First-principles data

amorphous InGaZnO4 (cooled at 3 K/ps), Zn atom (bonded to 4 O; 2.82 Å from the defect) at interstitial H (charge -1; as a hydroxyl; nearest metals Zn at 2.5 Å, Ga at 2.7 Å, Ga at 2.8 Å, Zn at 2.8 Å and In at 2.9 Å) by r²SCAN (remark: not checked against measurements; a learned potential made the glass; metals trap two of the electrons, and in HSE06 such forms are almost never as stable as charge +1; without the cell's charged background, about 0.2 eV higher per unit of positive charge; with the core hole its sign may differ) => initial-state ΔBE(Zn 1s) vs. the Zn mean in the defect-free film 0.10 eV, initial-state contribution to the Zn 1s binding energy shift, referenced to the same atom with no defect present 0.08 eV
amorphous In-Ga-Zn oxide (In:Ga:Zn = 2:1:3), Zn atom (bonded to 4 O; 3.62 Å from the defect) at an O vacancy holding two H (charge 0; as two H on metals; the missing O was bonded to 1 In and 2 Zn; nearest metals Zn at 2.2 Å, In at 2.2 Å, Zn at 2.4 Å, In at 2.9 Å and Zn at 3.2 Å) by r²SCAN (remark: not checked against measurements; a learned potential made the glass; with the core hole its sign may differ) => initial-state ΔBE(Zn 1s) vs. the Zn mean in the defect-free film 0.15 eV, initial-state contribution to the Zn 1s binding energy shift, referenced to the same atom with no defect present 0.09 eV
amorphous In-Ga-Zn oxide (In:Ga:Zn = 1:1:4), Zn atom (bonded to 5 O; 3.73 Å from the defect) at an O vacancy holding one H (charge -1; as H on metal; the missing O was bonded to 2 Ga and 1 Zn; nearest metals Ga at 1.8 Å, Zn at 1.9 Å, Ga at 2.7 Å, Ga at 3.1 Å and Ga at 3.4 Å) by r²SCAN (remark: not checked against measurements; a learned potential made the glass; it may ionize in a larger cell; metals trap two of the electrons, and in HSE06 such forms are almost never as stable as charge +1; without the cell's charged background, about 0.2 eV higher per unit of positive charge; with the core hole its sign may differ) => initial-state ΔBE(Zn 1s) vs. the Zn mean in the defect-free film -0.01 eV, initial-state contribution to the Zn 1s binding energy shift, referenced to the same atom with no defect present -0.11 eV
amorphous In-Zn oxide (In:Zn = 1:3), Zn atom (bonded to 4 O; 3.98 Å from the defect) at an O vacancy (charge 0; the missing O was bonded to 1 In and 3 Zn; nearest metals In at 1.7 Å, Zn at 1.8 Å, Zn at 1.9 Å, Zn at 2.3 Å and Zn at 3.4 Å) by r²SCAN (remark: not checked against measurements; a learned potential made the glass; with the core hole its sign may differ) => initial-state ΔBE(Zn 1s) vs. the Zn mean in the defect-free film -0.24 eV, initial-state contribution to the Zn 1s binding energy shift, referenced to the same atom with no defect present 0.10 eV
amorphous indium gallium zinc oxide with an atomic ratio of In:Ga:Zn = 1:1:2, Zn atom (bonded to 3 O; to 4 O without the defect; 2.99 Å from the defect) at interstitial H (charge -1; as a hydroxyl; nearest metals Zn at 2.4 Å, Ga at 2.6 Å, Ga at 2.7 Å, Zn at 3.0 Å and Ga at 3.0 Å) by r²SCAN (remark: not checked against measurements; a learned potential made the glass; metals trap two of the electrons, and in HSE06 such forms are almost never as stable as charge +1; without the cell's charged background, about 0.2 eV higher per unit of positive charge; with the core hole its sign may differ) => initial-state ΔBE(Zn 1s) vs. the Zn mean in the defect-free film 0.38 eV, initial-state contribution to the Zn 1s binding energy shift, referenced to the same atom with no defect present 0.90 eV
amorphous indium gallium zinc oxide with an atomic ratio of In:Ga:Zn = 1:3:2, Zn atom (bonded to 4 O; 3.77 Å from the defect) (the lower in shift of 2 such) at an O vacancy holding two H (charge 0; as two H on metals; the missing O was bonded to 2 Ga and 1 Zn; nearest metals Ga at 1.7 Å, Zn at 2.0 Å, Ga at 2.0 Å, Ga at 3.1 Å and In at 3.4 Å) by r²SCAN (remark: not checked against measurements; a learned potential made the glass; with the core hole its sign may differ) => initial-state ΔBE(Zn 1s) vs. the Zn mean in the defect-free film -0.15 eV, initial-state contribution to the Zn 1s binding energy shift, referenced to the same atom with no defect present 0.02 eV
amorphous indium gallium zinc oxide with an atomic ratio of In:Ga:Zn = 1:3:6, Zn atom (bonded to 3 O and 1 H; to 4 O without the defect; 1.77 Å from the defect) at an O vacancy holding one H (charge -1; as H on metal; the missing O was bonded to 1 In, 1 Ga and 2 Zn; nearest metals Ga at 1.9 Å, Zn at 2.0 Å, Zn at 2.3 Å, In at 2.9 Å and Zn at 3.5 Å) by r²SCAN (remark: not checked against measurements; a learned potential made the glass; it may ionize in a larger cell; metals trap two of the electrons, and in HSE06 such forms are almost never as stable as charge +1; without the cell's charged background, about 0.2 eV higher per unit of positive charge; with the core hole its sign may differ) => initial-state ΔBE(Zn 1s) vs. the Zn mean in the defect-free film 1.05 eV, initial-state contribution to the Zn 1s binding energy shift, referenced to the same atom with no defect present 0.82 eV
amorphous indium gallium zinc oxide with an atomic ratio of In:Ga:Zn = 1:2:1, Zn atom (bonded to 5 O; 3.06 Å from the defect) at interstitial H (charge -1; as H on metal; nearest metals Zn at 1.7 Å, Ga at 1.9 Å, Ga at 2.5 Å, Ga at 2.8 Å and Zn at 3.1 Å) by r²SCAN (remark: not checked against measurements; a learned potential made the glass; usually not the lowest form at this charge; includes a lasting rearrangement of the glass; without the cell's charged background, about 0.2 eV higher per unit of positive charge; with the core hole its sign may differ) => initial-state ΔBE(Zn 1s) vs. the Zn mean in the defect-free film 0.22 eV, initial-state contribution to the Zn 1s binding energy shift, referenced to the same atom with no defect present -0.07 eV
amorphous indium gallium zinc oxide with an atomic ratio of In:Ga:Zn = 2:2:1, Zn atom (neighbours O at 1.89, 1.92, 1.95 and 2.09 Å; nearest metal Ga at 2.91 Å; 2.39 Å from the defect) at interstitial H (charge +1; as a hydroxyl; nearest metals Zn at 2.4 Å, Zn at 2.6 Å, In at 2.7 Å, In at 2.7 Å and In at 2.8 Å) by r²SCAN (remark: not checked against measurements; a learned potential made the glass; without the cell's charged background, about 0.2 eV higher per unit of positive charge; with the core hole its sign may differ) => initial-state ΔBE(Zn 1s) vs. the Zn mean in the defect-free film 0.11 eV, initial-state contribution to the Zn 1s binding energy shift, referenced to the same atom with no defect present 0.48 eV
amorphous In-Ga-Zn oxide (In:Ga:Zn = 5:1:6), Zn atom (bonded to 5 O; to 4 O without the defect; 2.36 Å from the defect) at interstitial H (charge -1; as a hydroxyl; nearest metals Zn at 2.3 Å, Zn at 2.4 Å, Zn at 2.8 Å, Zn at 2.8 Å and In at 2.8 Å) by r²SCAN (remark: not checked against measurements; a learned potential made the glass; it may ionize in a larger cell; metals trap two of the electrons, and in HSE06 such forms are almost never as stable as charge +1; includes a lasting rearrangement of the glass; without the cell's charged background, about 0.2 eV higher per unit of positive charge; with the core hole its sign may differ) => initial-state ΔBE(Zn 1s) vs. the Zn mean in the defect-free film -0.02 eV, initial-state contribution to the Zn 1s binding energy shift, referenced to the same atom with no defect present -0.21 eV
amorphous In-Ga-Zn oxide (In:Ga:Zn = 4:2:3), Zn atom (bonded to 5 O; 2.67 Å from the defect) at interstitial H (charge -1; as a hydroxyl; nearest metals Zn at 2.3 Å, Zn at 2.5 Å, Zn at 2.7 Å, In at 2.7 Å and In at 2.8 Å) by r²SCAN (remark: not checked against measurements; a learned potential made the glass; it may ionize in a larger cell; metals trap two of the electrons, and in HSE06 such forms are almost never as stable as charge +1; without the cell's charged background, about 0.2 eV higher per unit of positive charge; with the core hole its sign may differ) => initial-state ΔBE(Zn 1s) vs. the Zn mean in the defect-free film -0.08 eV, initial-state contribution to the Zn 1s binding energy shift, referenced to the same atom with no defect present 0.18 eV